First-principles data

Within HSE12s, MgLa3N in Pmmm ((010) plane strained biaxially by -1%) is found to have a volume per atom of 28 A^3/atom.